DFT results

GFN1-xTB (tight binding) gives cubic Ge5C3 (space group No. 215) a bulk modulus K of 121 GPa.